First-principles data

orthorhombic Sn3PbSSe2Te in No. 47 by LAK → formation enthalpy -0.36 eV per atom
trigonal BaSi2 in No. 164 by DFT-PBEsol → formation enthalpy -0.49 eV per atom; vs lab value: BaSi2 (Pnma): formation enthalpy = -36.6 kcal/mol (298 K)
TaNbTiVSe8 in P-1 by DFT-PBEsol → formation enthalpy -0.75 eV per atom
TaNbCN in Pmm2 by DFT-r2SCAN → formation enthalpy -0.85 eV per atom
HfTi2N3 in Immm by DFT-PBE (remark: doubtful: it includes the strain energy of another functional's geometry) → formation enthalpy -1.76 eV per atom
monoclinic Hf2ZrTiS8 in No. 10 by PET-MAD-S 1.6 (machine-learned potential) (remark: doubtful: it includes the strain energy of another functional's geometry) → formation enthalpy -1.75 eV per atom
ZrTiGe2Si2 in C2 by PET-MAD-S 1.6 (machine-learned potential) → formation enthalpy -0.45 eV per atom
tetragonal HfSnSi2O8 in No. 119 by LAK (remark: doubtful: it includes the strain energy of another functional's geometry) → formation enthalpy -2.97 eV per atom
monoclinic Cd2Zn2S3Se in No. 6 by DFT-PBEsol → formation enthalpy -0.67 eV per atom
orthorhombic Ta2GeTe in No. 44 by DFT-PBE (remark: doubtful: it includes the strain energy of another functional's geometry) → formation enthalpy 0.03 eV per atom
monoclinic Sc2InGaAl2N6 in No. 5 by DFT-PBEsol (remark: doubtful: it includes the strain energy of another functional's geometry) → formation enthalpy -1.03 eV per atom
rhombohedral TlBiSeTe in No. 160 by DFT-r2SCAN (remark: doubtful: it includes the strain energy of another functional's geometry) → formation enthalpy -0.42 eV per atom